{"compound": "Hg2Mg3SSe4", "space_group": "No. 160", "method": "HSE06", "atomic volume [A^3/atom]": 26.8}
{"compound": "intermetallic Zr5Ni2Au", "space_group": "No. 115", "method": "EAM (force field)", "atomic volume [A^3/atom]": 19.6}